| Crystal | Case | Theory | Remark | Result |
|---|---|---|---|---|
| TiN(001)/m-HfO2(010)/TiN(001) stack with 7.5 excess O nm⁻² and an interstitial O | in the outermost electrode plane at interface 1, 9.4×10¹³ cm⁻² | r2SCAN | one site in one model; the defect moves or rebonds away from this site; includes a wider rearrangement of the stack; not checked against measurements | E^f at E_F of the metal electrode, vs. O2 molecules -2.31 eV |
| substitutional O at the N site in an amorphous ZrO2 stack between TiN(001) electrodes | at interface 1 in the electrode's terminating plane, bound to 5 Ti, defect density 8.6×10¹³ per cm² | HSE06 | one site in one model; far spins add noise; not checked against measurements | defect formation energy for electrons exchanged with the electrode Fermi level, with respect to O2 and N2 molecules -2.15 eV |